FrMnBr3 (P63/mmc), neutral Mn interstitial, 30-atom cell / DFT-PBEsol (remark: not the ground state) / net spin magnetic moment per cell 33 μ_B / highest spin magnetic moment among all atomic sites 4.332 μ_B
MgCu2O4 (I41/amd), neutral H interstitial, 28-atom cell / N12 (remark: doubtful: the moment doesn't fit the electron count, so bands are partly filled on this k-mesh) / net spin magnetic moment per cell 0.556 μ_B / highest spin magnetic moment among all atomic sites 0.155 μ_B
Fr4ZnP2 (R-3m), neutral P-on-Zn antisite defect (P_Zn), 28 atoms per supercell / DFT (r2SCAN) (remark: doubtful: the moment doesn't fit the electron count, so bands are partly filled on this k-mesh) / net spin magnetic moment per cell 2.75 μ_B / highest spin magnetic moment among all atomic sites 0.486 μ_B
ZrTiI4, neutral I-site vacancy (V_I) (site 2 of 4) in a sheet, 36 atoms per supercell / DFT (r2SCAN) / net spin magnetic moment per cell 1 μ_B / highest spin magnetic moment among all atomic sites 1.099 μ_B
ZrSiO4 (I4_1/amd), Na-for-Si substitution (Na_Si), 1-in-6 replacement / DFT (r2SCAN) / net spin magnetic moment per cell 3 μ_B / highest spin magnetic moment among all atomic sites 0.866 μ_B
beta-WO3 (Pbcn), Fe-for-W substitution (Fe_W), 1-in-8 replacement / r2SCAN+rVV10 / net spin magnetic moment per cell 2 μ_B / highest spin magnetic moment among all atomic sites 1.862 μ_B
Ta2O5 (Cmmm), Pd-for-Ta substitution (Pd_Ta), 1-in-8 replacement / DFT (r2SCAN) / net spin magnetic moment per cell 1 μ_B / highest spin magnetic moment among all atomic sites 0.282 μ_B
Co4Ni3 (P63/m), neutral Ni vacancy, 28-atom cell / SOGGA (remark: doubtful) / net spin magnetic moment per cell 33.83 μ_B
Rb2LiRhH6 (P-3m1), neutral Rh-site vacancy (V_Rh), 60 atoms per supercell / DFT (r2SCAN) / net spin magnetic moment per cell 3 μ_B / highest spin magnetic moment among all atomic sites 0.342 μ_B
Ga2TaSbO8 (Cmmm), Ge-for-Ga substitution (Ge_Ga), 1-in-8 replacement / hybrid DFT (HSE06) (remark: doubtful) / net spin magnetic moment per cell 0.000 μ_B / highest spin magnetic moment among all atomic sites 0.000 μ_B
KHS (Cmcm), Sb substituting for S, 1 in 8 / DFT-PBEsol / net spin magnetic moment per cell 1 μ_B / highest spin magnetic moment among all atomic sites 0.285 μ_B
Cs3PtH5 (P4/mbm), Li substituting for Pt, 1 in 4 / DFT-PBEsol / net spin magnetic moment per cell 0.999 μ_B / highest spin magnetic moment among all atomic sites 0.092 μ_B
wurtzite-stannite Cu2CdSiS4, Nb-for-Si substitution (Nb_Si), 1-in-4 replacement / SCAN+rVV10 / net spin magnetic moment per cell 1 μ_B / highest spin magnetic moment among all atomic sites 0.708 μ_B
Nb6Mn3O11 (P-3m1), neutral Ar interstitial, 40-atom cell / DFT-PBEsol (remark: not the ground state; doubtful: the moment doesn't fit the electron count, so bands are partly filled on this k-mesh) / net spin magnetic moment per cell 29.65 μ_B / highest spin magnetic moment among all atomic sites 4.284 μ_B
Al3P2Sb (Imm2), neutral P-site vacancy (V_P), 54 atoms per supercell / AM05 (remark: doubtful) / net spin magnetic moment per cell 0.198 μ_B / highest spin magnetic moment among all atomic sites 0.014 μ_B
Mo2SSeTe2, Bi-for-Se substitution (Bi_Se) in a sheet, 1-in-6 replacement / HSE12 / net spin magnetic moment per cell 1 μ_B / highest spin magnetic moment among all atomic sites 0.491 μ_B
Li2Sb (P-62c), Ga-for-Sb substitution (Ga_Sb) (11-fold site), 1-in-12 replacement / DFT-PBEsol (remark: doubtful: the moment doesn't fit the electron count, so bands are partly filled on this k-mesh) / net spin magnetic moment per cell 1.061 μ_B / highest spin magnetic moment among all atomic sites 0.256 μ_B
Zn3AsCl3 (Pm), neutral As-on-Cl antisite defect (As_Cl) (site 3 of 3), 28 atoms per supercell / r2SCAN+rVV10 (remark: doubtful: the moment doesn't fit the electron count, so bands are partly filled on this k-mesh) / net spin magnetic moment per cell 1.778 μ_B / highest spin magnetic moment among all atomic sites 0.505 μ_B
RbNaO (P4/nmm), neutral Na vacancy, 24-atom cell / mBEEF / net spin magnetic moment per cell 1 μ_B / highest spin magnetic moment among all atomic sites 0.185 μ_B
MnPt2Se6, P-for-Se substitution (P_Se) (next to 1 Mn and 2 Pt) in a sheet, 1-in-18 replacement / r2SCAN+rVV10 / net spin magnetic moment per cell 10 μ_B / highest spin magnetic moment among all atomic sites 3.359 μ_B
Tl6SI4 (P4/mnc), neutral Tl-site vacancy (V_Tl) (site 1 of 2), 44 atoms per supercell / hybrid DFT (HSE06) (remark: doubtful) / net spin magnetic moment per cell 1 μ_B
CaPd3S4 (Pm-3n), N-for-S substitution (N_S), 1-in-16 replacement / SOGGA (remark: doubtful: the moment doesn't fit the electron count, so bands are partly filled on this k-mesh) / net spin magnetic moment per cell 0.852 μ_B / highest spin magnetic moment among all atomic sites 0.322 μ_B
GeSiO4 (P-421m), neutral Si vacancy, 24-atom cell / LAK / net spin magnetic moment per cell 3.998 μ_B / highest spin magnetic moment among all atomic sites 0.591 μ_B
LiCd2InTe4 (I-42m), Si-for-In substitution (Si_In), 1-in-4 replacement / mBJ (remark: doubtful) / net spin magnetic moment per cell 0.498 μ_B / highest spin magnetic moment among all atomic sites 0.077 μ_B
Al4CO4 (Cmc2_1), Pb-for-Al substitution (Pb_Al) (site 3 of 3), dopant: Pb, 3.12% / r2SCAN+rVV10 / net spin magnetic moment per cell 1 μ_B / highest spin magnetic moment among all atomic sites 0.310 μ_B
In6GaNAs6 (Cm), neutral In-on-As antisite defect (In_As) (site 3 of 6), 42 atoms per supercell / r2SCAN+D4 (remark: doubtful) / net spin magnetic moment per cell 0.444 μ_B / highest spin magnetic moment among all atomic sites 0.058 μ_B
Li2CrO2F (P-3m1), neutral F-site vacancy (V_F), 24 atoms per supercell / DFT (r2SCAN) (remark: not the ground state; doubtful: the cell isn't fully relaxed) / net spin magnetic moment per cell 13 μ_B / highest spin magnetic moment among all atomic sites 2.604 μ_B
SnSi10C (Pm), neutral C-site vacancy (V_C), 48 atoms per supercell / SCAN+rVV10 (remark: doubtful) / net spin magnetic moment per cell 0.250 μ_B / highest spin magnetic moment among all atomic sites 0.035 μ_B
ilmenite-type CdSnO3, Cu-for-Sn substitution (Cu_Sn), 1-in-8 replacement / PBEsol+U / net spin magnetic moment per cell 1.004 μ_B / highest spin magnetic moment among all atomic sites 0.702 μ_B
delafossite CuAlO2 (R-3m), Ni substituting for Al, 1 in 7 / DFT-PBEsol / net spin magnetic moment per cell 1 μ_B / highest spin magnetic moment among all atomic sites 0.916 μ_B
Sc2VPt9 (P4/mmm), neutral Pt vacancy (site 2 of 4), 24-atom cell / DFT-PBEsol (remark: doubtful) / net spin magnetic moment per cell 0.984 μ_B / highest spin magnetic moment among all atomic sites 0.669 μ_B
Na2TlSbI6 (R3), neutral I-site vacancy (V_I) (site 2 of 2), 30 atoms per supercell / optPBE-vdW / net spin magnetic moment per cell 1 μ_B / highest spin magnetic moment among all atomic sites 0.308 μ_B